{"formula": "tetragonal Cd5OS4", "sg": "I-4m2", "case": "neutral Cd vacancy defect (VCd)", "xc": "DFT-r2SCAN", "vacancy-induced change in total magnetic moment [μ_B]": 0.00}